Calculated properties

## gaseous AsOF3, name: trifluorooxoarsenic
ωB97M-V without VV10//ωB97X-D3(BJ) results
remark: not checked against measurements
mean static electronic polarisability: 4.82 Å^3

## H interstitial defect in a low-density amorphous InGaZnO$_{4}$ network (4.75 g cm⁻³), S7 (168-atom structural model)
r²SCAN results
remark: a learned potential made the glass; the activation energy is too high, to judge by measurements
long-range E$_{m}$ from the lowest-energy site in the +1 charge state: 1.61 eV

## the aqueous cleavage of the Si-N bond of SiH(OH)2-NHSiH3 (a cluster model of silicon nitride) by water, 3 further explicit waters, in pure water, an alternative to the lowest path found, associative path
DLPNO-CCSD(T)/CBS//B3LYP-D4 plus ωB97M-V/SMD solvation results
remark: this method missed its lab check; ωB97M-V's Si-N barriers are far below those from measured etch rates
overall free-energy barrier ΔG‡ (25 °C, largest climb from the reactants or any earlier minimum): 96.7 kJ mol⁻¹

## gas-phase ion-pair formation e⁻ + MoCl3(NEt2) → MoCl2(NEt2)⁺ (rearranged) + Cl⁻ + e⁻
B2GP-PLYP-D3(BJ)//ωB97X-D3(BJ) results
remark: not checked against measurements
thermochemical threshold E$_{th}$(0 K): 7.51 eV

## Ta2N (space group P-31m), Mn on Ta's site, rich limits set by the pure elements or spontaneous vacancies, ignoring other compounds
RPBE on r²SCAN geometries results
remark: not checked against measurements
dissolution energy of Mn from bulk Mn (Ta-rich): 1.36 eV
dissolution energy of Mn from bulk Mn (N-rich): 0.19 eV

## a bilayer of WSSe (S-W-Se from the bottom) on MoSSe (S-Mo-Se from the bottom) sliding from AbA BaB to AbA CbC stacking, sites lettered from the bottom, anions in capitals, strained to a common lattice
optB86b-vdW results
remark: not checked against measurements; sensitive to the choice of valence shells
interlayer binding energy per unit area in the AbA BaB configuration: 25.14 meV/Å^2
interlayer sliding barrier starting from the AbA BaB configuration: 24.15 meV per unit cell
sliding energy barrier per unit area from AbA BaB stacking: 2.675 meV/Å^2
sliding barrier height (initial stacking AbA CbC): 4.46 meV per unit cell
maximum shear stress along the interlayer sliding path out of AbA BaB: 579 MPa

## rhombohedral yttrium oxyfluoride, Zr$_{Y}$ center
r²SCAN with HSE06 band edges results
remark: a further charge may be stable; this method missed its lab check
upper limit of the stable charge-state range: 1 e

## clean anatase TiO$_{2}$(101), ligand transfer O* + NbF5 → O-NbF4* + F*, which hands F to a top Ti atom (originally bonded to 5 O), 1.55 nm² surface cell
r²SCAN+rVV10 results
ΔZPE of activation from the adsorbed state: 0.00 eV
change in zero-point energy from the separated reactants to the transition state: 0.02 eV
ZPE correction to the adsorption energy before reaction: 0.01 eV
zero-point vibrational energy correction to the reaction energy, separated reactants to product: 0.02 eV

## B-doped rutile TiO$_{2}$ with 2 B replacing Ti and 1 O vacancy per 16 formula units, energetically most favorable arrangement found, stress-free (P1), referred to the ideal rutile cell with a ≤ b
r²SCAN+rVV10 results
remark: not checked against measurements; undoped rutile TiO2 comes out much too soft; includes local shifts around the defects
mean Ti polar displacement ⟨u$_{a}$⟩: 0.020 Å
mean Ti polar displacement along the b axis: 0.057 Å
average c-axis polar displacement of titanium atoms: 0.034 Å

## an O vacancy near the interface of amorphous HfO2 on amorphous InGaZn4O7, 2.7 Å into the amorphous InGaZn4O7 from interface 1, total charge +1, reaction: H in the O vacancy → the vacancy + H on a nearby anion
HISS results
remark: one path at one site in one model; not checked against measurements
backward barrier: 1.14 eV

## CF$_{3}$* → CF$_{2}$* + F* on W(110)
optB88-vdW//rev-vdW-DF2 results
remark: the same calculation in rev-vdW-DF2 missed its lab check; further bonds break past the saddle
activation energy from the adsorbed reactant: 0.02 eV

## HfZrO$_{4}$ (HZO) (space group #7), Vac$_{Zr}$ center, polar orthorhombic phase, Hf and Zr in alternate (001) planes, charge -3, spin 1/2, about C1 symmetry, nucleus: O with 1 Hf at 2.12 Å, 1 Zr at 2.13 Å and 1 O at 2.20 Å, with the most spin
HSE06 results
remark: this charge is never the stable one
¹⁷O Fermi contact term: -45.7 MHz
¹⁷O anisotropic hfi parameter (A∥ − a)/2: -123 MHz
¹⁷O quadrupolar coupling constant C$_{Q}$: -13.5 MHz
electric field gradient asymmetry parameter: 0.30
atomic spin population (Voronoi partitioning): 0.813 electrons
N$_{s}$↑ − N$_{s}$↓ in the atom's PAW sphere: 0.012 electrons

## Ge(100)-2×1 saturated with one OH and one H per dimer (OH groups aligned on one side of the row), band of the O-H stretch of OH bonded to Ge (the lower in wavenumber of 2 such; one mode per cell) at the reacting site after the step O-H* + HfCl4 → O-HfCl3* + HCl, cell area 1.3 nm²
r²SCAN+rVV10 results
remark: the product may have lower forms
avg. bond length (stretching bonds): 0.969 Å
Cartesian interatomic force constant along the bond: 47.5 eV/Å²

## Fe adatom on free-standing single-layer 1H-MoS$_{2}$ with a 21.8° tilt boundary of 5- and 7-fold rings containing S-S bonds
r²SCAN+rVV10 results
remark: this method missed its lab check
binding energy at the most stable site, relative to the free atom (positive = bound): 5.56 eV
saddle-point energy for passing through, measured from the free-atom limit: -4.54 eV
most favorable site energy measured from bulk iron: -0.68 eV
energy relative to bulk Fe at the transition state for passing through: 0.34 eV
energy at the most stable site relative to an adatom on the pristine sheet: -3.49 eV
ΔE$_{TS}$ for passing through the sheet (ref. adatom on pristine sheet): -2.47 eV

## amorphous In-Ga-Zn-O (In:Ga:Zn = 3:2:1), O atom (bonded to 1 In and 2 Ga; to 2 Ga without the defect; 2.56 Å from the defect) at interstitial H (charge -1; as H on metal; nearest metals In at 1.7 Å, Zn at 2.8 Å, In at 3.1 Å, Ga at 3.2 Å and Ga at 3.2 Å)
r²SCAN results
remark: not checked against measurements; a learned potential made the glass; usually not the lowest form at this charge; without the cell's charged background, about 0.2 eV higher per unit of positive charge; with the core hole its sign may differ
O 1s XPS binding energy shift (initial-state approximation) referenced to the mean of all O sites in the defect-free film: -0.34 eV
O 1s binding energy shift without final-state effects, relative to the same atom in the absence of the defect: -0.33 eV

## the reaction PF3* → PF2* + F* on Si-terminated hexagonal MoSi2(10-11)
rev-vdW-DF2 results
remark: this method missed its lab check
activation energy from the adsorbed reactant: 0.40 eV
E$_{a}$,app (from the gas-phase reactant): -0.67 eV

## 1T-hafnium disulphide (space group #164), P$_{i}$ center
DD-RSH-CAM results
remark: a lower state may be missing; the guest may have taken a host atom's site; this method missed its lab check
transition level ε(1-/3+) measured from the VBM: 1.63 eV
transition level ε(1-/3+) measured down from the CBM: 0.41 eV

## single gas-phase pair of neutral Mn and Te atoms, lowest state found, classical two-body scattering using the repulsive portion of V(R), COM collision energy
scalar-relativistic r²SCAN results
remark: not checked against measurements
momentum transfer cross-section σ$_{mt}$ at a collision energy of 100 eV: 4.57 Å²
momentum transfer cross-section σ$_{mt}$ at a collision energy of 300 eV: 2.84 Å²
momentum transfer cross-section σ$_{mt}$ at a collision energy of 1000 eV: 1.49 Å²
momentum transfer cross-section σ$_{mt}$ at a collision energy of 3000 eV: 0.782 Å²

## Pt (space group Fm-3m), free-standing 1.11 nm thick (110) film, 8 atomic layers, 300 K, current along [001]
PBEsol results
remark: not checked against measurements
conductance per unit width in the ballistic limit: 23.4 G₀/nm
G$_{ballistic}$/A: 1.63 ×10¹⁵ S/m²
Sharvin conductance per unit area relative to the bulk value: 0.747
conductivity normalised by its bulk value at the same constant τ: 0.553

## gaseous SiCl3(O2CH), name: trichloro(formato)silane
binary-encounter-Bethe (BEB) theory on Hartree-Fock orbitals with an ωB97M-V threshold results
remark: not checked against measurements
k$_{ion}$ (Maxwellian electrons, k$_{BT}$ = 2 eV): 1.4e-16 m³/s
k$_{ion}$ (Maxwellian electrons, k$_{BT}$ = 3 eV): 1.6e-15 m³/s
k$_{ion}$ (Maxwellian electrons, k$_{BT}$ = 5 eV): 1.4e-14 m³/s
k$_{ion}$ (Maxwellian electrons, k$_{BT}$ = 10 eV): 8.7e-14 m³/s

## hexagonal boron nitride, Vac$_{B}$ center, at the measured lattice, charge -2, spin 1/2, about Cs symmetry, nucleus: B with 3 N at 1.40 to 1.49 Å, 1.4 Å from the atom with the most spin, mean of 2 alike
PBEsol on HSE06 geometries results
isotropic component of the boron-11 hyperfine interaction: 11.7 MHz
dipolar hyperfine coupling T of ¹¹B (A∥ = a$_{iso}$ + 2T): 4.76 MHz
e²qQ/h for ¹¹B: 3.19 MHz
atomic spin population (Voronoi partitioning): 0.015 electrons

## amorphous In-Ga oxide (In:Ga = 1:5), O atom (bonded to 3 Ga; 3.75 Å from the defect) at interstitial H (charge -1; as H on metal; nearest metals Ga at 1.5 Å, Ga at 2.5 Å, In at 2.5 Å, Ga at 3.0 Å and Ga at 3.2 Å)
r²SCAN results
remark: not checked against measurements; a learned potential made the glass; usually not the lowest form at this charge; includes a lasting rearrangement of the glass; without the cell's charged background, about 0.2 eV higher per unit of positive charge; with the core hole its sign may differ
O 1s XPS binding energy shift (initial-state approximation) referenced to the mean of all O sites in the defect-free film: -0.64 eV
O 1s binding energy shift without final-state effects, relative to the same atom in the absence of the defect: 0.07 eV

## amorphous In-Ga-Zn-O (In:Ga:Zn = 1:3:6), O atom (neighbours Ga at 1.90 Å (which has 4 O), Zn at 1.96 Å (3 O), Zn at 2.03 Å (5 O), Zn at 2.07 Å (3 O); 2.93 Å from the defect) at an O vacancy (charge 0; the missing O was bonded to 1 Ga and 3 Zn; nearest metals Ga at 1.6 Å, Zn at 1.6 Å, Zn at 1.9 Å, Zn at 2.5 Å and Zn at 3.3 Å), 1 eV smearing, energy calibration from the experimental ZnO peak position
r²SCAN with half a core hole results
remark: not checked against measurements; a learned potential made the glass
O K-edge absorption cross section at the 1st of 2 peaks: 1.21 Mb
O K-edge XANES peak height (absolute cross section, 2nd of 2 peaks): 0.66 Mb

## single gas-phase pair of neutral C and Si atoms, lowest-lying state found, measured from the free-atom dissociation limit
scalar-relativistic r²SCAN results
remark: not checked against measurements
interaction energy at a separation of 0.7 Å: 85.89 eV
interaction energy at a separation of 0.8 Å: 54.95 eV
interaction energy at a separation of 0.9 Å: 34.86 eV
interaction energy at a separation of 1 Å: 20.81 eV
interaction energy at a separation of 1.1 Å: 11.06 eV
interaction energy at a separation of 1.2 Å: 4.584 eV

## solid Ru(C5H4Me)(CO)2I, molecular crystal, space group P-1, 2 formula units per primitive cell
rev-vdW-DF2 results
dens.: 2.484 g/cc
lowest optical phonon frequency ω$_{opt}$(Γ): 25 cm⁻¹

## SiClCH3* on the Si-terminated RhSi(011) surface (MnP structure type, axes b < a < c)
rev-vdW-DF2 results
remark: this method missed its lab check; some starts fell apart, so it may be short-lived
reaction energy of formation from gaseous CH$_{4}$, SiH$_{4}$, HCl and H$_{2}$: -1.88 eV

## polar o-phase (Pca21) HfO$_{2}$ (111) film with 5 layers of metal ions and vacuum on both sides, polarization along c, NH$_{3}$ adsorbed on both sides, 3 per side per 45 Å² surface cell
one-shot HSE06 on r²SCAN+rVV10 orbitals and geometries results
remark: this method missed its lab check; sensitive to the arrangement of H; the k-mesh can miss a band edge
IP (bulk VBM, P⁺ surface): 4.57 eV
IE from the bulk valence band edge (P⁻ face): 6.17 eV

## non-crystalline In-Zn oxide of metal composition In:Zn = 1:1, O atom (bonded to 2 In and 2 Zn; 2.86 Å from the defect) at an O vacancy (charge 0; the missing O was bonded to 2 In and 1 Zn; nearest metals Zn at 1.7 Å, In at 1.7 Å, In at 2.1 Å, In at 3.2 Å and In at 3.4 Å)
HSE06 on r²SCAN geometries results
remark: such values missed their lab check; a learned potential made the glass
NQCC C_Q for ¹⁷O: 2.16 MHz

## α-cristobalite SiO2(101) with 4.9 F per nm², etch step (*O)3SiF + HF(g) + H2O(g) → (*O)2SiF2 + *OH + H2O(g) (HF breaking the Si-O back bond, with H2O as the proton's relay), 1.63 nm² cell
HSE06-D3(BJ)//r²SCAN+rVV10 results
remark: r2SCAN+rVV10 missed its lab check on barriers; a better way to the gas may need less; a lower path may exist
overall activation barrier including desorption (largest uphill energy difference from any state to a later one): 1.02 eV

## F⁻ attack on SiH$_{3}$-H in water with cleavage of the Si–H bond, microsolvated by 3 extra waters, 1 mol/L etchant, associative route
r²SCAN-D4/SMD//B3LYP-D4 results
remark: this method missed its lab check
relative Gibbs energy of the pre-reactive complex (25 °C, separated reactants as zero): 25.9 kJ mol⁻¹
free energy of the Si–F bond-forming transition state TS1 relative to the isolated reactants at 25 °C: 63.0 kJ mol⁻¹
relative Gibbs energy of the intermediate adduct (25 °C, separated reactants taken as zero): 53.2 kJ mol⁻¹
Gibbs free energy ΔG at 25 °C of the second transition state, in which the Si–H bond breaks and hydrogen is transferred, referenced to infinitely separated reactants: 90.8 kJ mol⁻¹
Gibbs free energy change from the separated reactants to the product complex at 25 °C: -20.1 kJ mol⁻¹

## surface reaction MoF$_{2}$_ads → MoF_ads + F_ads on Mo(110) with 10.7 × 10¹⁴ cm⁻² of preadsorbed C, surface cell area 1.12 nm²
harmonic transition-state theory on r²SCAN+rVV10//rev-vdW-DF2 results
remark: the same calculation in rev-vdW-DF2 missed its lab check on clean surfaces' barriers; the surface itself rearranges; the layer rearranges into a higher form than its reference, and a lower one may exist; the layer has a lower arrangement that the search missed; may include a further rebuilding of the surface; the saddle is mainly another motion than the bond's breaking
log10 k$_{f}$(200 °C) in s⁻¹: 7.4
log10 k$_{f}$(300 °C) in s⁻¹: 8.3
log10 k$_{f}$(400 °C) in s⁻¹: 9.0

## H-covered GaN(0001), with one Al atom in the nearest like top site that isn't bonded to the site, reaction H* + H* → H2(g) (recombinative desorption) at two neighbouring top atoms (Ga-H and Ga-H), θ_H = 0.75 ML, cell area 1.05 nm²
transition-state theory on RPBE//r²SCAN+rVV10 results
remark: r2SCAN+rVV10 missed its lab check on barriers
log₁₀ of the first-order rate constant for barrier crossing at 700 °C, in s⁻¹: 2.6
log₁₀ of the first-order rate constant for barrier crossing at 900 °C, in s⁻¹: 4.6
log₁₀ of the first-order rate constant for barrier crossing at 1100 °C, in s⁻¹: 6.1